Computed values

* low-density a-InGaZnO4 (ρ = 5.24 g/cm³), O atom (bonded to 1 Ga and 3 Zn; 3.07 Å from the defect) at an O vacancy holding two H (charge +2; as one H on metal and a hydroxyl; the missing O was bonded to 2 In and 2 Zn; nearest metals Zn at 1.9 Å, Zn at 2.0 Å, In at 2.3 Å, In at 2.7 Å and Ga at 3.5 Å): r2SCAN (remark: such values missed their lab check; a learned potential made the glass; the sign means little, as η is near 1) quadrupole coupling C_Q of ¹⁷O 2.97 MHz, field-gradient asymmetry η 0.99
* α-quartz silicon dioxide [P3221, No. 154], bromine substitutional on oxygen, overall spin moment 0 μB when the defect charge is +1, 1 μB when it is 0: r2SCAN + one-dimensional multiphonon theory with HSE06 coupling (remark: one vibration describes it poorly; from an extrapolated curve; other routes probably dominate; near or past the s-wave limit, so it only shows fast capture; such values missed their lab check badly, and real capture can be far faster) direct multiphonon capture cross-section at 300 K (electron capture at charge +1) 4.8e-18 cm²